Formula & System & Method & Remark & E_seg(9→6), negative = favourable [eV] \\
\hline
clean Si(001)-(2×1) under −3.0% biaxial strain & neutral Sb atom on Si's site, 2.22 nm² simulation cell & HSE06-D3(BJ)//r2SCAN+rVV10 & r2SCAN+rVV10 missed its lab check; its electronic state is in doubt; may include the trapping of the dopant's carrier & -0.13 \\
clean Si(001)-(2×1) under −1.5% biaxial strain & neutral Pb atom on Si's site, 2.29 nm² simulation cell & r2SCAN+rVV10 & this method missed its lab check & -0.03 \\